formula; symmetry; case; theory; remark; Seebeck coefficient at 300 K (doping 1e+18 per cm³) [μV/K]; Seebeck coefficient at 300 K (doping 1e+19 per cm³) [μV/K]; Seebeck coefficient at 300 K (doping 1e+20 per cm³) [μV/K]; Seebeck coefficient at 300 K (doping 1e+21 per cm³) [μV/K]
monoclinic Ba2ZnSbN; P21/m; holes; r2SCAN+SOC; The undoped crystal's own electrons and holes change the coefficient by 10 μV/K or more up to 10¹⁸ per cm³ at 600 K and up to 10¹⁹ at 900 K, and the second set's often at heavier doping and lower temperature too. Those values hang on the gap, and on giving electrons and holes the same relaxation time. r2SCAN usually makes a gap too narrow. HSE06 gives these bands a gap of 0.96 eV; 466; 273; 105; 11